[r²SCAN] Y₃Mg₂Pt₃In [Amm2]: partial DOS of Y 4d states at EF per eV and Y atom = 1.02, partial DOS of Pt 5d states at EF per eV and Pt atom = 0.18, partial DOS of In 5s states at EF per eV and In atom = 0.053, partial DOS of In 5p states at EF per eV and In atom = 0.79
[r²SCAN] TaNb₂Mo [P4/mmm]: partial DOS of Ta 5d states at EF per eV and Ta atom = 1.05, partial DOS of Nb 4d states at EF per eV and Nb atom = 0.84, partial DOS of Mo 4d states at EF per eV and Mo atom = 0.84
[r²SCAN] Ba₂Mg₃In₄Al [P4̄m2]: partial DOS of Ba 5d states at EF per eV and Ba atom = 0.53, partial DOS of In 5s states at EF per eV and In atom = 0.035, partial DOS of In 5p states at EF per eV and In atom = 0.55, partial DOS of Al 3p states at EF per eV and Al atom = 0.16
[r²SCAN] TiPd₄Zn₃ [Pmma]: partial DOS of Ti 3d states at EF per eV and Ti atom = 1.19, partial DOS of Pd 4d states at EF per eV and Pd atom = 0.15, partial DOS of Zn 3d states at EF per eV and Zn atom = 0.006
[r²SCAN] CaLaRh₂ [P4/mmm]: partial DOS of Ca 3d states at EF per eV and Ca atom = 0.15, partial DOS of La 5d states at EF per eV and La atom = 0.32, partial DOS of La 4f states at EF per eV and La atom = 0.031, partial DOS of Rh 4d states at EF per eV and Rh atom = 0.21
[r²SCAN] NiRh2PtAl4 [R-3m]: partial DOS of Ni 3d states at EF per eV and Ni atom = 1.24, partial DOS of Rh 4d states at EF per eV and Rh atom = 0.78, partial DOS of Pt 5d states at EF per eV and Pt atom = 0.30, partial DOS of Al 3p states at EF per eV and Al atom = 0.28
[r²SCAN] Pd₅CuGe [C2/c]: partial DOS of Pd 4d states at EF per eV and Pd atom = 0.30, partial DOS of Cu 3d states at EF per eV and Cu atom = 0.16, partial DOS of Ge 4s states at EF per eV and Ge atom = 0.10, partial DOS of Ge 4p states at EF per eV and Ge atom = 0.30
[r²SCAN] Pr₂MgGe₂ [P4/mbm]: partial DOS of Pr 5d states at EF per eV and Pr atom = 0.60, partial DOS of Ge 4s states at EF per eV and Ge atom = 0.002, partial DOS of Ge 4p states at EF per eV and Ge atom = 0.15
[r²SCAN] Fe₂Ru₂Ir₅ [C2/m]: partial DOS of Fe 3d states at EF per eV and Fe atom = 0.57, partial DOS of Ru 4d states at EF per eV and Ru atom = 0.92, partial DOS of Ir 5d states at EF per eV and Ir atom = 0.66
[r²SCAN] Ba₅Ga₅Sb [P6̄m2]: partial DOS of Ba 5d states at EF per eV and Ba atom = 0.30, partial DOS of Ga 4s states at EF per eV and Ga atom = 0.020, partial DOS of Ga 4p states at EF per eV and Ga atom = 0.14, partial DOS of Sb 5s states at EF per eV and Sb atom = 0.004, partial DOS of Sb 5p states at EF per eV and Sb atom = 0.023
[r²SCAN] Ba₂Sr₃Al₅Sn [P6̄m2]: partial DOS of Ba 5d states at EF per eV and Ba atom = 0.43, partial DOS of Sr 4d states at EF per eV and Sr atom = 0.23, partial DOS of Al 3p states at EF per eV and Al atom = 0.33, partial DOS of Sn 5s states at EF per eV and Sn atom = 0.006, partial DOS of Sn 5p states at EF per eV and Sn atom = 0.46
[r2SCAN+rVV10] Sr₆P₃O [Cmc2₁]: partial DOS of Sr 4d states at EF per eV and Sr atom = 0.25, partial DOS of P 3p states at EF per eV and P atom = 0.084, partial DOS of O 2p states at EF per eV and O atom = 0.029
[r²SCAN] La3ScNi8 [R3m]: partial DOS of La 5d states at EF per eV and La atom = 0.35, partial DOS of La 4f states at EF per eV and La atom = 0.053, partial DOS of Sc 3d states at EF per eV and Sc atom = 0.51, partial DOS of Ni 3d states at EF per eV and Ni atom = 0.36
[r²SCAN] Ba₂LaCu₆ [P6/mmm]: partial DOS of Ba 5d states at EF per eV and Ba atom = 0.85, partial DOS of La 5d states at EF per eV and La atom = 1.31, partial DOS of La 4f states at EF per eV and La atom = 0.12, partial DOS of Cu 3d states at EF per eV and Cu atom = 0.067
[r2SCAN+rVV10] NbTe3 [P21/m]: partial DOS of Nb 4d states at EF per eV and Nb atom = 0.63, partial DOS of Te 5s states at EF per eV and Te atom = 0.015, partial DOS of Te 5p states at EF per eV and Te atom = 0.22
[r²SCAN] MnCu15Au4 [P4/mmm]: partial DOS of Mn 3d states at EF per eV and Mn atom = 0.45, partial DOS of Cu 3d states at EF per eV and Cu atom = 0.099, partial DOS of Au 5d states at EF per eV and Au atom = 0.074
[r²SCAN] LaAu4Sb [F-43m]: partial DOS of La 5d states at EF per eV and La atom = 0.26, partial DOS of La 4f states at EF per eV and La atom = 0.035, partial DOS of Au 5d states at EF per eV and Au atom = 0.024, partial DOS of Sb 5s states at EF per eV and Sb atom = 0.013, partial DOS of Sb 5p states at EF per eV and Sb atom = 0.26
[r²SCAN] K₆Au₂HgO [C2/m]: partial DOS of Au 5d states at EF per eV and Au atom = 0.016, partial DOS of Hg 5d states at EF per eV and Hg atom = 0.005, partial DOS of O 2p states at EF per eV and O atom = 0.14
[r²SCAN] Ti₃Al₅ [P4/mmm]: partial DOS of Ti 3d states at EF per eV and Ti atom = 1.26, partial DOS of Al 3p states at EF per eV and Al atom = 0.14
[r²SCAN] RhPd₃B₂ [C2/m]: partial DOS of Rh 4d states at EF per eV and Rh atom = 0.33, partial DOS of Pd 4d states at EF per eV and Pd atom = 0.22, partial DOS of B 2p states at EF per eV and B atom = 0.13
[r²SCAN] FeNiP₄ [P2/m]: partial DOS of Fe 3d states at EF per eV and Fe atom = 0.23, partial DOS of Ni 3d states at EF per eV and Ni atom = 0.094, partial DOS of P 3p states at EF per eV and P atom = 0.11
[r²SCAN] TiCoAl₂ [P4/mmm]: partial DOS of Ti 3d states at EF per eV and Ti atom = 0.90, partial DOS of Co 3d states at EF per eV and Co atom = 0.42, partial DOS of Al 3p states at EF per eV and Al atom = 0.12
[r²SCAN] SrCaAgGa [Amm2]: partial DOS of Sr 4d states at EF per eV and Sr atom = 0.79, partial DOS of Ca 3d states at EF per eV and Ca atom = 0.68, partial DOS of Ag 4d states at EF per eV and Ag atom = 0.058, partial DOS of Ga 4s states at EF per eV and Ga atom = 0.021, partial DOS of Ga 4p states at EF per eV and Ga atom = 1.25
[r²SCAN] Pd₄AgZn₅ [P4/mmm]: partial DOS of Pd 4d states at EF per eV and Pd atom = 0.14, partial DOS of Ag 4d states at EF per eV and Ag atom = 0.044, partial DOS of Zn 3d states at EF per eV and Zn atom = 0.006
[r²SCAN] NbRh [P4/mmm]: partial DOS of Nb 4d states at EF per eV and Nb atom = 0.96, partial DOS of Rh 4d states at EF per eV and Rh atom = 0.42
[r²SCAN] Sc₃Zr₃RhTe₂ [P6̄2m]: partial DOS of Sc 3d states at EF per eV and Sc atom = 0.76, partial DOS of Zr 4d states at EF per eV and Zr atom = 0.90, partial DOS of Rh 4d states at EF per eV and Rh atom = 0.24, partial DOS of Te 5s states at EF per eV and Te atom = 0.004, partial DOS of Te 5p states at EF per eV and Te atom = 0.060
[r²SCAN] MgZrRh [P4/nmm]: partial DOS of Zr 4d states at EF per eV and Zr atom = 0.74, partial DOS of Rh 4d states at EF per eV and Rh atom = 0.29
[r²SCAN] Hf₄IrCu [Cmmm]: partial DOS of Hf 5d states at EF per eV and Hf atom = 0.42, partial DOS of Ir 5d states at EF per eV and Ir atom = 0.31, partial DOS of Cu 3d states at EF per eV and Cu atom = 0.071
[r²SCAN] Sc16O15 [R-3m]: partial DOS of Sc 3d states at EF per eV and Sc atom = 0.82, partial DOS of O 2p states at EF per eV and O atom = 0.073
[r2SCAN+U] Mn₂TaO₅ [Cmcm]: partial DOS of Mn 3d states at EF per eV and Mn atom = 0.62, partial DOS of Ta 5d states at EF per eV and Ta atom = 0.096, partial DOS of O 2p states at EF per eV and O atom = 0.21
[r2SCAN+rVV10] AgBi₂TeS₃ [R3̄m]: partial DOS of Ag 4d states at EF per eV and Ag atom = 0.18, partial DOS of Bi 6s states at EF per eV and Bi atom = 0.13, partial DOS of Bi 6p states at EF per eV and Bi atom = 0.021, partial DOS of Te 5s states at EF per eV and Te atom = 0.004, partial DOS of Te 5p states at EF per eV and Te atom = 0.95, partial DOS of S 3p states at EF per eV and S atom = 0.33
[r²SCAN] La₂NiRu₂ [Immm]: partial DOS of La 5d states at EF per eV and La atom = 0.51, partial DOS of La 4f states at EF per eV and La atom = 0.054, partial DOS of Ni 3d states at EF per eV and Ni atom = 0.69, partial DOS of Ru 4d states at EF per eV and Ru atom = 0.62